{"compound": "scandium niobate", "space_group": "Pnc2, no. 30", "system": "Ta_{Nb}, 1/8 substitution", "method": "PET-OMat-S+D3(BJ) (machine-learned potential)", "energy of substitution [eV]": -1.16}